formula & symmetry & system & method & remark & result & experiment \\
\hline
beta-Si3N4 & P63/m & at 8 GPa & PBEsol & - & lowest optical phonon at the zone centre (negative if imaginary) 167.2 cm⁻¹ & - \\
PbSi$_{4}$C$_{5}$ & #160 & +1.2% (0001) biaxial strain & GFN1-xTB (tight binding) & - & hole mass (harmonic mean over directions) 1.496 m_e; energy relative to the unstrained cell 4.683 meV/atom; mean in-plane stress, positive in tension 4.964 GPa & - \\
IrCo7 & P-6m2 & +3% biaxial strain in the (0001) plane & PBE & - & density of states within about 0.2 eV of the Fermi level 1.070 states/eV per atom; spin polarisation near the Fermi level -38.56 %; largest spin moment on one atom 1.672 μB & - \\
θ-Al$_{2}$O$_{3}$ & - & uniaxial strain ∥ [001]: +2%, transverse dimensions constant & PBEsol & - & calculated band gap 4.33 eV & unstrained Al2O3 (θ, C2/m): band gap = 7.4 eV \\
Ag$_{3}$Cu$_{3}$Sn$_{2}$ & #6 & - & revPBE & doubtful: it includes the strain energy of another functional's geometry & energy of formation 0.12 eV/atom & - \\
MAX-phase Zr$_{2}$InN & - & - & LAK & doubtful: it includes the strain energy of another functional's geometry & energy of formation -1.10 eV/atom & - \\
PbBr$_{2}$ & #136 & - & PBE & - & hole mass (harmonic mean over directions) 0.998 m_e & - \\
Ga$_{6}$Se$_{7}$ & #11 & +0.5% (001) biaxial strain & PBEsol & - & energy relative to the unstrained cell 0.254 meV/atom; mean in-plane stress, positive in tension 0.491 GPa & - \\
Cd$_{5}$Hg$_{3}$S$_{7}$Se & #160 & - & PBE & - & lattice constant a 4.237 Å; lattice constant c 83.04 Å; density 5.661 g/cm³; mean distance to the nearest neighbour 2.586 Å; shortest distance from S to its first shell of neighbours 2.573 Å; longest distance from S to its first shell of neighbours 2.601 Å & - \\
ordered Ge$_{1.5}$Sn$_{1.5}$N$_{4}$ & #6 & - & PBE & doubtful & hole mass (harmonic mean over directions) 2.415 m_e & - \\
AlBN$_{2}$ & #160 & +1% (0001) biaxial strain & PBE & without LO-TO splitting & top optical phonon 1005 cm-1 & - \\
TiAl$_{2}$NbCo$_{8}$ & #160 & - & MACE-MPA-0 (machine-learned potential) & - & volume 12.3 Å³/atom & - \\
Li$_{2}$AuSb & #216 & - & PBEsol & - & density of states within about 0.2 eV of the Fermi level 0.080 states/eV per atom & - \\
In$_{2}$Ga$_{3}$AlP$_{6}$ & #8 & +0.8% (100) biaxial strain & PBEsol & - & longest distance from P to its first shell of neighbours 2.545 Å; strain normal to the (100) plane -0.515 % & - \\
YGaAlN3 & Amm2 & - & PBE & doubtful: it includes the strain energy of another functional's geometry & energy of formation -0.69 eV/atom & - \\
GaBP$_{2}$ & #115 & - & LDA & - & lowest optical phonon at the zone centre (negative if imaginary) 162.7 cm⁻¹ & - \\
AuBi4 & P4/nbm & - & PBEsol & - & density of states at the Fermi level 0.689 states/eV per atom & - \\
Zr2S3Se & P3m1 & - & rev-vdW-DF2 & - & calculated band gap 0.47 eV & - \\
Au$_{3}$InSb & #10 & uniaxial strain ∥ [001]: +3%, transverse dimensions constant & PBEsol & - & density of states within about 0.2 eV of the Fermi level 0.371 states/eV per atom; uniaxial stress, positive in tension 3.168 GPa & - \\
La-123 (Ba$_{2}$LaCu$_{3}$O$_{7}$) & - & -1% (001) biaxial strain & r2SCAN & - & lattice constant a 3.842 Å; lattice constant b 3.887 Å; lattice constant c 11.86 Å; density 6.717 g/cm³; mean distance to the nearest neighbour 2.091 Å; shortest distance from La to its first shell of neighbours 2.493 Å & Ba2LaCu3O7 (La-123 structure, Pmmm): a = 3.923, c = 11.782 Å (X-ray diffraction, on the paper's own axes) \\
ordered CdS$_{0.5}$Te$_{0.5}$ & #156 & +3% (0001) biaxial strain & LDA & - & lowest optical phonon at the zone centre (negative if imaginary) 32.20 cm⁻¹ & - \\
TaNbO$_{5}$ & #11 & -0.8% (001) biaxial strain & PBE & - & hole mass (harmonic mean over directions) 2.434 m_e; energy relative to the unstrained cell 1.676 meV/atom; mean in-plane stress, positive in tension -2.137 GPa & - \\
Fe$_{3}$Au & #221 & - & PET-OMat-S (machine-learned potential) & - & longitudinal speed of sound in a polycrystal 3.990 km/s; transverse speed of sound in a polycrystal 1.859 km/s; elastic Debye temperature 262.4 K & - \\
InWO$_{3}$ & #221 & initial space group: Pm-3m & LDA (VWN) & - & calculated band gap 0.00 eV & - \\
LiAlMnO$_{4}$ & #62 & - & PBE+U & - & calculated gap between filled and empty bands at the mesh's k-points, which can be wider than the band gap (0 if under 0.1 eV) 1.78 eV & - \\
alpha-Ti & #194 & - & PBE & - & density of states within about 0.2 eV of the Fermi level 1.093 states/eV per atom; mean Fermi velocity 2.715 10⁵ m/s & - \\
YScInN3 & P3m1 & - & r2SCAN+rVV10 & - & energy of formation -1.41 eV/atom & - \\
KCuO & #139 & at the lattice parameters of RbCuO & PBEsol & - & mean electron mass 0.59 m_e & - \\
TiGeSiN4 & Cm & - & PET-OMat-S+D3(BJ) (machine-learned potential) & - & volume 9.8 Å³/atom & - \\
Pb2SSe & R-3m & +1.5% biaxial strain in the (0001) plane & PBEsol & - & lattice constant a 4.308 Å; lattice constant c 20.45 Å; density 7.966 g/cm³; mean distance to the nearest neighbour 2.996 Å; shortest distance from S to its first shell of neighbours 2.977 Å; longest distance from S to its first shell of neighbours 2.977 Å & - \\
alpha-NaS & P-62m & +2.4% biaxial strain in the (0001) plane, other dimensions held & PBE+D3(BJ) & - & calculated band gap 0.91 eV & - \\
MoFeCuZn & #99 & - & PET-OMat-S (machine-learned potential) & - & bulk modulus 156 GPa & - \\